Simulation summary

With TASK, we obtain for a phosphorus-on-oxygen substitution (P<sub>O</sub>) in ilmenite-type magnesium metagermanate in No. 148 (1 out of 24) a net spin moment of the cell of 1 μB and a largest spin moment on one atom of 0.414 μB. Calculations on Sc<sub>3</sub>Zn<sub>2</sub>Ga in No. 164 with r2SCAN meta-GGA yield a density of states within about 0.4 eV of the Fermi level of 0.633 states/eV per atom. With SCAN, we obtain for KIBr<sub>2</sub> in No. 166 a hole mass (harmonic mean over directions) of 2.084 m_e. With rev-vdW-DF2, we obtain for La<sub>3</sub>Rh<sub>18</sub>Ga<sub>2</sub>Si<sub>10</sub> in No. 5 (pair in the close arrangement) a density of states within about 0.4 eV of the Fermi level of 0.390 states/eV per atom.